Calculated properties

carbon-doped hBN (C replacing B at (0,0), (1,1), (2,1) and N at (0,0), (1,0), (2,0)) subjected to (+2, 0)% strain; ΔSCF with r2SCAN (spin-purified singlet); E_ZPL 2.564 eV
NV⁻ in 3C-SiC at (+2, +2, −2)% strain; ΔSCF r2SCAN; E_ZPL 0.7711 eV
NV⁻ in 3C-SiC with cap Ge+Ge+Ge at (−2, −2, +1.5)% strain; VASP (PBE, k-mesh); E_ZPL 1.036 eV; radiative lifetime (τr) 85.2 ns; Stark-shift dipole moment in the z direction 1.28 D